Calculated properties

crystal  space group  functional  remark  alloy formation enthalpy from the P6/mmm parent compounds YRu3Si2 and LaRu3Si2 [meV/atom]
lanthanum yttrium ruthenium silicide LaYRu6Si4  P6/mmm, no. 191  PET-MAD-S 1.6 (machine-learned potential)  doubtful: the cell and its end members may not have kept one structure  8.002